Computed values

insertion of AlCl into the H3Sn–Cl bond by MP2 (Psi4) → complex binding energy 21.40 kJ/mol, insertion barrier height 20.15 kJ/mol, reaction energy ΔE -182.62 kJ/mol